DFT results

* reaction Zr(C₂H₅)F₃(a) + H(a) → ZrF₃(a) + C₂H₆(a) on Al-terminated (110) D0₂₃-ZrAl₃: r²SCAN+rVV10//rev-vdW-DF2 (remark: the same calculation in rev-vdW-DF2 missed its lab check; the saddle is only one stage's, and another may be higher; DFT didn't follow the whole path) activation barrier from reactants adsorbed at infinite separation 0.79 eV
* reaction MoCp2Cl2* + O* → Mo(cyclo[CCHCHCHCH])CpCl2* + OH* on Mo(110) precovered with 9.1 O per nm², 1.75 nm² cell: RPBE//rev-vdW-DF2 (remark: the barrier may be far too high, as the path may not begin at the reactant's lowest pose) activation barrier from reactants adsorbed at infinite separation 1.91 eV
* the reaction CHC(CF3)O* + O* → CC(CF3)O* + OH* on Ir(100): RPBE//rev-vdW-DF2 activation barrier from reactants adsorbed at infinite separation 0.77 eV
* reaction RhCp(CO)2* + O* → Rh(cyclo[CCHCHCHCH])(CO)2* + OH* on Rh(211) precovered with 7.9 O per nm², 1.78 nm² cell: rev-vdW-DF2 (remark: this method missed its lab check on clean surfaces' barriers; the layer rearranges into a higher form than its reference, and a lower one may exist; an adsorbate's ring lies on the surface, and has nearly left its metal; the barrier may be too high, as the path starts above the reactants' lowest state) activation barrier from reactants adsorbed at infinite separation 1.57 eV
* the reaction TiF4* + SiI3* → TiF3* + SiFI3* on Si/Ti-terminated Ti5Si3(0001): rev-vdW-DF2 (remark: this method missed its lab check; the program warned about an electronic state) activation barrier from reactants adsorbed at infinite separation 1.87 eV
* reaction Ru(CH2CHCHCH2)(PhEt)* + O* → Ru(CH2CHCHCH2)* + cyclo[C(CH2CH3)(O)CHCHCHCHCH]* on Ru(0001) precovered with 7.5 O per nm², 1.59 nm² cell, PhEt: ethylbenzene: RPBE//rev-vdW-DF2 (remark: an adsorbate's ring lies on the surface, and has nearly left its metal; an adsorbed state may be short-lived; the barrier may be far too high, as the path may not begin at the reactant's lowest pose; the barrier may be too low, as DFT didn't follow the whole path; DFT didn't follow the whole path) activation barrier from reactants adsorbed at infinite separation 1.69 eV
* reaction Ni(acac)2* + H* → Ni(acac)* + Hacac* on Ni/Si-terminated NiSi(010) (axes b < a < c), Hacac: acetylacetone (enol), acac: acetylacetonate: RPBE//rev-vdW-DF2 (remark: the surface itself rearranges; a lower minimum lies just before the saddle; may include a sideways shift of the top layer, which this method favours; only an estimate, as no saddle converged) activation barrier from reactants adsorbed at infinite separation 1.16 eV
* reaction ScBr3* + Si* → ScBr2* + SiBr* on Sc/Si-terminated ScSi(010) (axes c < a < b): r²SCAN+rVV10//rev-vdW-DF2 (remark: the same calculation in rev-vdW-DF2 missed its lab check) activation barrier from reactants adsorbed at infinite separation 1.89 eV